the elementary step (CH3)2NNH2* → N(CH3)2* + NH2* over Ir(111) in the presence of 2.9 preadsorbed PF3 species per nm² (1.03 nm² of surface per periodic cell) was studied in optB88-vdW//rev-vdW-DF2 (remark: the same calculation in rev-vdW-DF2 missed its lab check on clean surfaces' barriers), where its transition-state energy relative to the adsorbed reactant equals 0.21 eV and its coverage-induced shift of the transition-state energy from its clean-surface value, both relative to the gas phase equals -0.18 eV.
the elementary step RhCl(PF3)2* → RhCl(PF3)* + PF3* over Rh(111) in the presence of 7.6 preadsorbed CO species per nm² (1.57 nm² of surface per periodic cell) was studied in r2SCAN+rVV10//rev-vdW-DF2 (remark: the same calculation in rev-vdW-DF2 missed its lab check on clean surfaces' barriers; the barrier may be too high, as the path starts above the reactants' lowest state; an earlier saddle may be higher; the slab's lower magnetic state isn't used), where its transition-state energy relative to the adsorbed reactant equals 0.33 eV, its energy of the activated complex relative to the reactant in the gas phase equals -2.80 eV and its coverage-induced shift of the transition-state energy from its clean-surface value, both relative to the gas phase equals 0.87 eV.